Calculated properties

Al3Ga4P6As [R3m] by r²SCAN → electron effective mass m* 0.38 m0
Ga₄AlBN₆ [P3m1] by HSE06 → electron effective mass m* 0.26 m0
C₉H₁₁ClN₂O [P1̄], at 1 GPa by HISS (remark: doubtful) → electron effective mass m* 4.30 m0
SrO₂ (strontium dioxide) [Pa3̄] by PBEsol → electron effective mass m* 1.80 m0
HgIn2PbI3Cl [P1], P1 order with 40% unlike pairs by WC (remark: doubtful) → electron effective mass m* 0.38 m0
CsBi₄Te₆ (caesium bismuth telluride) [C2/m], -1% biaxial strain in the (100) plane by HSEsol → electron effective mass m* 0.21 m0
CaF₂ (calcium difluoride) [Fm3̄m], -3% biaxial strain in the (110) plane by r²SCAN → electron effective mass m* 0.57 m0
Cs₄Au₂PAs [Amm2] by PBEsol → electron effective mass m* 0.38 m0